formula; theory; E_rel (start = 0) [eV]
Si: silicon with 1 Pd and 2 H added, and 1 Si removed, in charge state −1, structure 5f0ecc; PBEsol; 0.01